First-principles data

NaCl-type scandium monocarbide / PET-MAD-S 1.6 (machine-learned potential) / aggregate compressional wave velocity V$_{P}$ 8.386 km s⁻¹ / isotropic aggregate V$_{S}$ 4.526 km s⁻¹ / Debye temperature from elastic constants 642.3 K